Simulation summary

With PBEsol, we obtain for Ag5SnP2Se8 (P1) (far configuration) (remark: doubtful: the reference from which the result counts may be unsound) a pair interaction energy (negative = attractive) of -0.313 eV.
With r2SCAN, we obtain for Co8Ga7Ni (Cmmm) (middle one of the dopant pairs) (remark: doubtful: the cells may be in different spin or electronic states, so their differences needn't come from the stated change) a pair interaction energy (negative = attractive) of 0.197 eV.